[r2SCAN] AgCuAl2Te4 (space group I-42m), (100) surface, 12.1 Å film: surface energy = 0.78 J/m2